Compound	Symmetry	System	Theory	¹²¹Sb nuclear quadrupole coupling constant [MHz]	Voronoi atomic spin population ρ [electrons]
rutile stannic oxide	#136	complex formed by Zn on the Sn site and Sb on the Sn site (ZnSn–SbSn), charge 0, spin 1/2, about Cs symmetry, nucleus: Sb with 6 O at 1.94 to 2.03 Å, part of the defect, 4.99 Å from the atom with the most spin	DD-PBE0 on HSE06 geometries	-70.7	0.000